ZrTiCoPd [P4mm], (110) surface, 8.3 Å film / r2SCAN / mean distance to the closest neighbouring atom 2.517 angstrom / film thickness t from the outermost nuclear positions 6.454 angstrom / smallest interatomic separation 2.316 angstrom
Sc$_{3}$In$_{2}$Se$_{6}$, (010)-oriented slab, ~12 Å thick, indexed on the ordered crystal's axes, outermost In replaced by Ga / PBEsol / mean distance to the closest neighbouring atom 2.645 angstrom / separation of the outermost nuclei along the surface normal 9.786 angstrom / substituent–host NN distance in the slab 2.922 angstrom
CsCl-type LuCd [Pm$\bar{3}$m], (110)-oriented surface, 12.8 Å thick layer / r2SCAN / mean distance to the closest neighbouring atom 3.145 angstrom / film thickness t from the outermost nuclear positions 10.31 angstrom / smallest interatomic separation 3.140 angstrom
SrMg$_{2}$Ag$_{4}$ [I4/mmm], (100)-oriented surface, 14.3 Å thick layer / r2SCAN / mean distance to the closest neighbouring atom 2.835 angstrom / film thickness t from the outermost nuclear positions 13.37 angstrom / smallest interatomic separation 2.736 angstrom
lithium aluminum selenide (LiAlSe₂) [Pna2₁], (010) facet, slab thickness = 16.5 Å / HSE06 / mean distance to the closest neighbouring atom 2.397 angstrom / film thickness t from the outermost nuclear positions 15.11 angstrom / smallest interatomic separation 2.239 angstrom
KZrTe$_{2}$, (11$\bar{2}$0)-oriented slab, ~8 Å thick, indexed on the ordered crystal's axes, outermost K replaced by Na / PBEsol / mean distance to the closest neighbouring atom 2.912 angstrom / separation of the outermost nuclei along the surface normal 6.508 angstrom / substituent–host NN distance in the slab 3.172 angstrom
MnFe$_{3}$Ni [R3m], (11$\bar{2}$0)-oriented surface, 7.3 Å thick layer / PBEsol (remark: doubtful) / mean distance to the closest neighbouring atom 2.371 angstrom / film thickness t from the outermost nuclear positions 6.262 angstrom / smallest interatomic separation 2.330 angstrom
YIrZn [Cmcm], (100) surface, 4.1 Å film / r2SCAN / mean distance to the closest neighbouring atom 2.519 angstrom / film thickness t from the outermost nuclear positions 3.272 angstrom / smallest interatomic separation 2.459 angstrom
FeB-type TiSi, (110)-oriented surface, 6.3 Å thick layer / r2SCAN / mean distance to the closest neighbouring atom 2.429 angstrom / film thickness t from the outermost nuclear positions 5.389 angstrom / smallest interatomic separation 2.348 angstrom
CuInSn [R$\bar{3}$m], (11$\bar{2}$0)-oriented surface, 4.5 Å thick layer / r2SCAN / mean distance to the closest neighbouring atom 2.663 angstrom / film thickness t from the outermost nuclear positions 2.299 angstrom / smallest interatomic separation 2.656 angstrom
V5Cr [Cmmm], (100) surface, 8.3 Å film / r2SCAN / mean distance to the closest neighbouring atom 2.407 angstrom / film thickness t from the outermost nuclear positions 6.027 angstrom / smallest interatomic separation 2.280 angstrom
Ta$_{2}$Rh$_{2}$In, (001)-oriented slab, ~8 Å thick, indexed on the ordered crystal's axes, outermost Ta replaced by Mo / PBEsol / mean distance to the closest neighbouring atom 2.636 angstrom / separation of the outermost nuclei along the surface normal 6.252 angstrom / substituent–host NN distance in the slab 2.577 angstrom